DFT results

Crystal  Symmetry  Functional  net magnetic moment μ [μB/atom]
Y3ScFe8  R3m  r2SCAN  1.22
Sc6CoAl2  P-62m  r2SCAN  0.31
CsMn₂PuCl₈  R3̄  r2SCAN+U+rVV10  0.00
BaNiF₅  P2₁2₁2₁  r2SCAN+U  0.14